Computed values

HISS run on an O vacancy with added H near the interface of amorphous Al2O3 on bixbyite In2O3(001), 5.2 Å into the amorphous Al2O3 from interface 1 (remark: one site in one model; one charge is only metastable; the passivant doesn't stay bonded at the defect; includes a wider rearrangement of the stack; the same calculation in HSE06 missed its lab check) finished: EV-referenced ε(+3/+2) of bixbyite In2O3 = 6.72 eV, EV-referenced ε(+3/+1) of bixbyite In2O3 = 4.19 eV